With r2SCAN, we obtain for TaVSb<sub>4</sub> [Cm] (remark: The state that began with all its spins parallel has lost its moments, and lies 0.41 meV per spin above this order in r2SCAN, which is far less than parallel spins do in the model. So its spins don't follow the model, and none of these values can be relied on) a θ<sub>CW</sub> of -141 K.